distrontium stannate (Sr2SnO4) (No. 55) by r²SCAN+rVV10 -> formation energy -2.7 eV per atom